{"formula": "Ge4SSe3", "sg": "Imma", "xc": "SevenNet-l3i5 (machine-learned potential)", "remark": "without LO-TO splitting", "top zone-centre optical mode [cm-1]": 238}
{"formula": "antiperovskite Sr3NSb", "xc": "MACE-MPA-0 (machine-learned potential)", "remark": "without LO-TO splitting", "top zone-centre optical mode [cm-1]": 198}
{"formula": "Sc2BiAlO6", "sg": "R3, rhombohedral", "xc": "DFT-PBE", "remark": "without LO-TO splitting", "top zone-centre optical mode [cm-1]": 630}
{"formula": "In6P3As2Sb", "sg": "P1", "xc": "MACE-MPA-0+D3(BJ) (machine-learned potential)", "remark": "without LO-TO splitting", "top zone-centre optical mode [cm-1]": 323}
{"formula": "InGaPSb", "sg": "R3m, rhombohedral", "xc": "DFT-PBEsol", "remark": "without LO-TO splitting", "top zone-centre optical mode [cm-1]": 331}
{"formula": "Si2GeSn", "sg": "P-4m2, tetragonal", "xc": "DFT (r2SCAN)", "remark": "without LO-TO splitting", "top zone-centre optical mode [cm-1]": 382}
{"formula": "NiZnS2", "sg": "C2/m, monoclinic", "xc": "PW91", "remark": "without LO-TO splitting", "top zone-centre optical mode [cm-1]": 352}
{"formula": "ScInO3", "sg": "R3c, rhombohedral", "xc": "MACE-MPA-0+D3(BJ) (machine-learned potential)", "remark": "without LO-TO splitting", "top zone-centre optical mode [cm-1]": 623}
{"formula": "c-Zr3N4", "xc": "DFT (r2SCAN)", "remark": "without LO-TO splitting", "top zone-centre optical mode [cm-1]": 675}
{"formula": "Na2Hf3Cl8", "sg": "R-3m, rhombohedral", "xc": "SevenNet-0 (machine-learned potential)", "remark": "without LO-TO splitting", "top zone-centre optical mode [cm-1]": 268}
{"formula": "NiCuSnBi", "sg": "P3m1, trigonal", "xc": "PET-OMat-S (machine-learned potential)", "remark": "without LO-TO splitting", "top zone-centre optical mode [cm-1]": 222}
{"formula": "rocksalt RbH", "sg": "Fm-3m, cubic", "xc": "DFT-PBEsol", "remark": "without LO-TO splitting", "top zone-centre optical mode [cm-1]": 434}